First-principles data

In$_{3}$GaP$_{3}$As [Amm2] / GGA-PBEsol / calculated max. energy gap near E$_{F}$: 0.392 eV / calculated energy gap between occupied and unoccupied states: 0.392 eV
Mg$_{3}$ZnO$_{4}$ [C2/m] / DD-r²SCANH / calculated max. energy gap near E$_{F}$: 5.890 eV / calculated energy gap between occupied and unoccupied states: 5.890 eV
LaYGa$_{2}$ [P4/mmm], neutral yttrium-on-gallium antisite ($\mathrm{Y_{Ga}}$), calculated in a cell of 32 atoms / r2SCAN meta-GGA / N(E) within ~0.4 eV of E$_{F}$: 0.664 states/eV per atom
Cs$_{3}$IrF$_{6}$ [C2/m] / DFT-LDA / calculated max. energy gap near E$_{F}$: 2.272 eV / calculated energy gap between occupied and unoccupied states: 2.272 eV
UNiGa$_{5}$ [P4/mmm], neutral gallium-on-nickel antisite ($\mathrm{Ga_{Ni}}$), calculated in a cell of 28 atoms / GGA-PBEsol (remark: not the ground state) / mean outward relaxation of the nearest neighbours around the defect: 0.107 Å / greatest distance moved by any host atom: 0.109 Å
Cs$_{2}$AgVS$_{4}$ [Fddd], substitutional tungsten impurity at the vanadium site ($\mathrm{W_{V}}$), site fraction 1/4 / MACE-MPA-0 (machine-learned potential) / substitutional energy: 1.23 eV
Sc5Bi4Te [I4/m], (100) surface, 9.3 Å film / HSE06 hybrid DFT / WF: 3.75 eV
CaZnSbH(11$\bar{2}$0) surface [R$\bar{3}$m], 4.3 Å slab / GGA-PBEsol / E$_{surf}$: 0.49 J/m2